formula & space group & case & functional & remark & result \\
\hline
NiAl$_3$Si$_2$O$_{10}$ & #34 & - & r2SCAN & - & shear modulus G 88 GPa; Young's modulus 221 GPa \\
SrSc2Se4 & P2/m & - & HSEsol & - & volume per atom 26.4 Å3/atom \\
Li$_5$Ta$_6$Se$_{12}$ & #8 & - & r2SCAN & - & volume per atom 19.6 Å3/atom \\
Na$_2$Sn(PO$_4$)$_2$ & #147 & (01$\bar{1}$1) surface plane & r2SCAN & - & surface energy 0.54 J/m^2 \\
Nb$_2$C (diniobium carbide) & #164 & (01$\bar{1}$2) surface plane & r2SCAN & - & work function Φ 3.63 eV \\
V$_2$Mo$_2$O$_{11}$ & #12 & - & r²SCAN+rVV10 & - & enthalpy of formation -2.25 eV/atom \\
SrCa2Sn3Te6 & P-3m1 & (01-13) surface & r²SCAN+rVV10 & - & surface energy 0.41 J/m^2 \\
Dy$_6$OsO$_{12}$ & #148 & - & r²SCAN+rVV10 & 4f levels left out & calculated bandgap 0.23 eV \\